HSE run on triclinic ordered CdMnS0.5Se1.5 in P1, No. 1 finished: calculated E_gap = 2.37 eV
HSE run on trigonal Hf1 Pt1 S6 Sn1 in P-31c, No. 163 finished: calculated E_gap = 2.27 eV